Computed values

Compound & Case & Functional & Remark & C_Q (e²qQ/h) of ⁷¹Ga [MHz] & Asymmetry η$_{Q}$ of the quadrupole coupling tensor \\
\hline
InGaZnO$_{4}$ in the amorphous phase & Ga atom (bonded to 4 O at 1.81 to 1.92 Å), defect-free, melt-quenched sample 6 & r2SCAN & such values missed their lab check; a learned potential made the glass & 18.9 & 0.15 \\